Simulation summary

CaSn₂Se₃ (P3̄m1, #164); GGA-PBEsol; elastic constant C33 82.62 GPa; elastic constant C44 46.24 GPa; Poisson's ratio (Hill average) 0.264; longitudinal speed of sound in a polycrystal 4.201 km/s; transverse speed of sound in a polycrystal 2.379 km/s; elastic Debye temperature 264.3 K
ordered Na₀.₅Li₀.₅Br (P4/mmm, #123); GGA-PBEsol; calculated band gap 4.4 eV
SrYAgSe₃ (Cmcm, #63); r²SCAN; volume 26 Å³ per atom
ordered Mg₀.₁₂₅Hg₀.₈₇₅S₀.₁₂₅Se₀.₈₇₅ (P3m1, #156); r²SCAN+rVV10; energy of formation -0.4 eV per atom
CsRb3Se2 (P-4m2); GGA-PBEsol; bulk modulus 15 GPa
thallium(I) orthovanadate (Tl₃VO₄) (Imm2, #44), uniaxial strain ε = -1.5% along [100]; GW (G₀W₀@HSE06); calculated smallest direct gap 4.234 eV
SrCaAuAs (F-43m); GGA-PBEsol; shear modulus (Hill average) 28.88 GPa; Young's modulus (Hill average) 73.22 GPa; elastic constant C11 111.5 GPa; elastic constant C12 23.02 GPa; elastic constant C44 21.58 GPa
Ca2Mg3La (P4/mmm); WC; density of states within about 0.2 eV of the Fermi level 1.029 states/eV per atom
Hf₃SSe₄Te (P3m1, #156), uniaxial strain ε = +0.5% along [112̄0]; r²SCAN+D3(BJ); volume 26 Å³ per atom
Be5S4Te (I-4m2); r²SCAN; mean electron mass 0.40 electron masses
Ba₂NI (R3̄m, #166); SG4; lowest optical phonon at the zone centre (negative if imaginary) 47.91 cm⁻¹
Hf₃ZrCN₃ (Pmmm, #47); MS0; volume 12 Å³ per atom
Sc₃Ru₂Pt (Cmmm, #65), in the Sc₃Ru₂Ni lattice; HSE; density of states within about 0.2 eV of the Fermi level 0.350 states/eV per atom
ordered Hg₀.₇₅Zn₀.₂₅S₀.₂₅Te₀.₇₅ (R3m, #160); r²SCAN; calculated smallest direct gap 0.208 eV
ordered Mg₀.₄Cd₀.₂Zn₀.₄Te (R3m, #160); GGA-PBEsol; bulk modulus 42 GPa
Ga3BP3Sb (Amm2); HSE; calculated band gap 1.5 eV